DFT results

Mo<sub>2</sub>V<sub>5</sub>, (100) thin film, approximately 9 Å thick, {332} in cubic notation, with chromium replacing the outermost vanadium by HSE -> theoretical band gap E<sub>g</sub> 0.00 eV
CdHg<sub>3</sub>S<sub>4</sub> in Pmn2<sub>1</sub>, orthorhombic, Au<sub>Cd</sub> defect, on 1 of 4 sublattice sites by HLE17 (remark: doubtful: the moment doesn't fit the electron count, so bands are partly filled on this k-mesh) -> total magnetic moment per cell 0.866 μ_B, largest local magnetic moment (spin contribution) 0.153 μ_B